Calculated properties

When an antiperovskite PbSr3O(110) slab (top layer half a layer of Sr, then SrPbO) is calculated with r2SCAN+rVV10, the direction-averaged surface stress (tensile positive) is 0.4 N/m.
We ran r²SCAN on a ZnAg2P2O7(001) slab (space group P42/mnm, tetragonal) (top layer half a layer of Ag, then 7 O) and found that its direction-averaged surface stress (tensile positive) is -0.1 N/m.
We ran r²SCAN on an OsYSr2O6(10-1) slab (space group P21/c, monoclinic) (top layer O, then O and O) and found that its direction-averaged surface stress (tensile positive) is 1.1 N/m.
We ran r2SCAN+rVV10 on a TaAgK2S4(001) slab (space group Fddd, orthorhombic) (top layer K, then 2 S) and found that its direction-averaged surface stress (tensile positive) is 0.2 N/m.
When a γ′-AlCu3(001) slab (top layer CuAl, then 2 Cu) is calculated with r²SCAN, the direction-averaged surface stress (tensile positive) is 1.1 N/m.
We ran r²SCAN on a VNa3OS3(010) slab (space group Cmc21, orthorhombic) (top layer Na3S3, then VO) and found that its direction-averaged surface stress (tensile positive) is 0.3 N/m.
When an ordered W0.5Mo2.5Al(001) slab (space group P-4m2, tetragonal) (top layer half a layer of Mo, then Mo2Al) is calculated with r²SCAN, the direction-averaged surface stress (tensile positive) is 2.3 N/m.
We ran r²SCAN on a Ni2SrAs2(101) slab (space group I4/mmm, tetragonal) (top layer As, then Ni) and found that its direction-averaged surface stress (tensile positive) is 1.5 N/m.
When a Zr5ScN6(10-1) slab (space group C2/m, monoclinic) (top layer Zr5ScN6, then Zr5ScN6) is calculated with r²SCAN, the direction-averaged surface stress (tensile positive) is 3.6 N/m.
When the (001) surface of CuGa2AsTe2 (space group I-4m2) (ending in half a plane of Cu over Te) is calculated with r2SCAN+rVV10, the direction-averaged surface stress (tensile positive) is -0.1 N/m.
When a UTeS(100) slab (space group Pnma, orthorhombic) (top layer U, then S) is calculated with r²SCAN, the direction-averaged surface stress (tensile positive) is -0.2 N/m.
When a Bi6SeO12(11-20) slab (space group R-3, rhombohedral) (top layer Bi, then O and BiO) is calculated with r²SCAN, the direction-averaged surface stress (tensile positive) is 0.4 N/m.
We ran r2SCAN+rVV10 on a Sr5Ge2P6(110) slab (space group Pbam, orthorhombic) (top layer Sr, then P, Sr and GeP) and found that its direction-averaged surface stress (tensile positive) is -0.7 N/m.
We ran r²SCAN on a Sc7AsS5(001) slab (space group Cmcm, orthorhombic) (top layer half a layer of ScAs, then Sc) and found that its direction-averaged surface stress (tensile positive) is 0.5 N/m.
We ran r²SCAN on a brownmillerite In2Sr2O5(010) slab (space group Ima2, orthorhombic) (top layer half a layer of O, then O) and found that its direction-averaged surface stress (tensile positive) is -0.6 N/m.
We ran r²SCAN on a BeAu2(101) slab (space group I4/mmm, tetragonal) (top layer half a layer of Be, then Au) and found that its direction-averaged surface stress (tensile positive) is 1.8 N/m.